compound & system & method & remark & result \\
\hline
short-circuited NiAl(001)/wz-Ga0.67Sc0.33N(0001)/NiAl(001) heterostructure with each electrode terminated by its Ni plane & 8 cation planes thick, ordered alloy with zigzag chains of the rarer cation, CsCl-type NiAl strained to fit the film, abrupt single-domain model & r2SCAN+rVV10 & not checked against measurements & Pz(mid-film structure) − Pz(layered hexagonal) at zero field 113.3 μC cm⁻²; D (mid-film) 112.0 μC cm⁻²; εzz at the film center (relative to bulk at the same in-plane lattice) -0.2 %; avg. out-of-plane polar cation–anion offset (bulk) 0.58 Å \\
short-circuited Au(111)/ZrO2(111)/Au(111) capacitor with the film in the ferroelectric Pca2_1 phase & 6 cation planes thick, fcc Au strained to fit the film, abrupt single-domain model, polarization counted from cubic fluorite & r2SCAN+rVV10 & not checked against measurements; the electrode is strained by up to 6.8%; an electrode reconstructed & Pz(mid-film structure) − Pz(cubic fluorite) at zero field 28.2 μC cm⁻²; D (mid-film) 27.2 μC cm⁻²; εzz at the film center (relative to bulk at the same in-plane lattice) -0.1 % \\
W/o-HfO2/W stack in short circuit ((001)-oriented Pca2_1 film, (110)-oriented metal) & 8 cation planes thick, bcc W strained to fit the film, abrupt single-domain model, polarization counted from cubic fluorite, with 1/2 O removed for each outermost cation at its top interface, polarized away from the top interface & r2SCAN+rVV10 & not checked against measurements & Pz(mid-film structure) − Pz(cubic fluorite) at zero field 58.7 μC cm⁻²; D (mid-film) 60.0 μC cm⁻²; εzz at the film center (relative to bulk at the same in-plane lattice) -0.2 %; avg. out-of-plane polar cation–anion offset (bulk) 0.29 Å \\
Mo/o-ZrO2/Mo stack in short circuit ((001)-oriented Pca2_1 film, (110)-oriented metal) & 8 cation planes thick, bcc Mo strained to fit the film, abrupt single-domain model, polarization counted from cubic fluorite, with 1/2 O removed and 1/2 N added for each outermost cation at its top interface, polarized toward the top interface & r2SCAN+rVV10 & not checked against measurements & Pz(mid-film structure) − Pz(cubic fluorite) at zero field 45.5 μC cm⁻²; D (mid-film) 43.5 μC cm⁻²; εzz at the film center (relative to bulk at the same in-plane lattice) 0.2 %; avg. out-of-plane polar cation–anion offset (bulk) 0.29 Å \\
short-circuited TiN(111)/wz-ZnO(0001)/TiN(111) heterostructure with each electrode terminated by its N plane & 8 cation planes thick, rock-salt TiN strained to fit the film, single domain & r2SCAN+rVV10 & not checked against measurements; an electrode reconstructed; an interface reacted & Pz(mid-film structure) − Pz(layered hexagonal) at zero field 84.1 μC cm⁻²; D (mid-film) 83.3 μC cm⁻²; εzz at the film center (relative to bulk at the same in-plane lattice) -0.1 % \\
tetragonal P42/nmc HfO2 (100) film sandwiched between Ru(0001) electrodes under short-circuit conditions & 8 cation planes thick, clamped to the polar phase's lattice, pseudocubic indices, fourfold axis in the plane along the polar phase's long axis, hcp Ru strained to fit the film, abrupt single-domain model & r2SCAN+rVV10 & not checked against measurements; the electrode is strained by up to 6.4%; the film's middle turned polar & Pz(mid-film structure) − Pz(cubic fluorite) at zero field 50.7 μC cm⁻²; D (mid-film) 49.7 μC cm⁻²; εzz at the film center (relative to bulk at the same in-plane lattice) -0.1 % \\
shorted capacitor of (0001)-oriented wurtzite-type GaN with (001)-oriented, NiO2-terminated LaNiO3 electrodes & 8 cation planes thick, cubic perovskite LaNiO3 strained to fit the film, single domain & r2SCAN+rVV10 & not checked against measurements; an electrode reconstructed; an interface reacted & Pz(mid-film structure) − Pz(layered hexagonal) at zero field 133.6 μC cm⁻²; εzz at the film center (relative to bulk at the same in-plane lattice) -0.1 % \\
short-circuited TiN(111)/Pca2_1-ZrO2(001)/TiN(111) heterostructure with each electrode terminated by its Ti plane & 8 cation planes thick, rock-salt TiN strained to fit the film, abrupt single-domain model, polarization counted from cubic fluorite, with 1/2 O removed and 1/2 N added for each outermost cation at its top interface, polarized toward the top interface & r2SCAN+rVV10 & not checked against measurements; a band edge is near the Fermi level in r2SCAN+rVV10, so carriers may spill into the film & Pz(mid-film structure) − Pz(cubic fluorite) at zero field 45.2 μC cm⁻²; D (mid-film) 43.4 μC cm⁻² \\
a shorted capacitor of polar (Pca21) Hf0.5Zr0.5O2 (001) between Mo(110) electrodes & 8 cation planes thick, ordered alloy, bcc Mo strained to fit the film, abrupt single-domain model, polarization counted from cubic fluorite, with Nb in place of the metal of the electrode's first plane at its top interface, polarized away from the top interface & r2SCAN+rVV10 & not checked against measurements & Pz(mid-film structure) − Pz(cubic fluorite) at zero field 59.3 μC cm⁻²; D (mid-film) 60.8 μC cm⁻²; εzz at the film center (relative to bulk at the same in-plane lattice) -0.2 %; avg. out-of-plane polar cation–anion offset (bulk) 0.29 Å \\
Mo/o-HfO2/Mo stack in short circuit ((001)-oriented Pca2_1 film, (110)-oriented metal) & 8 cation planes thick, bcc Mo strained to fit the film, abrupt single-domain model, polarization counted from cubic fluorite, with 1/2 N added for each outermost cation at its top interface, polarized away from the top interface & r2SCAN+rVV10 & not checked against measurements & Pz(mid-film structure) − Pz(cubic fluorite) at zero field 57.9 μC cm⁻²; D (mid-film) 59.0 μC cm⁻²; εzz at the film center (relative to bulk at the same in-plane lattice) -0.2 %; avg. out-of-plane polar cation–anion offset (bulk) 0.29 Å \\
a shorted capacitor of polar (Pca21) Hf0.5Zr0.5O2 (111) between Rh(111) electrodes & 6 cation planes thick, ordered alloy, fcc Rh strained to fit the film, abrupt single-domain model, polarization counted from cubic fluorite, with 1/2 N added for each outermost cation at its top interface, polarized toward the top interface & r2SCAN+rVV10 & not checked against measurements & Pz(mid-film structure) − Pz(cubic fluorite) at zero field 36.2 μC cm⁻²; D (mid-film) 37.0 μC cm⁻²; εzz at the film center (relative to bulk at the same in-plane lattice) -0.1 %; avg. out-of-plane polar cation–anion offset (bulk) 0.17 Å \\
wurtzite Ga0.67Sc0.33N(0001) capacitor with short-circuited Ir(111) electrodes & 8 cation planes thick, ordered alloy with zigzag chains of the rarer cation, fcc Ir strained to fit the film, abrupt single-domain model & r2SCAN+rVV10 & not checked against measurements & Pz(mid-film structure) − Pz(layered hexagonal) at zero field 116.9 μC cm⁻²; D (mid-film) 118.5 μC cm⁻²; εzz at the film center (relative to bulk at the same in-plane lattice) 0.2 %; avg. out-of-plane polar cation–anion offset (bulk) 0.58 Å \\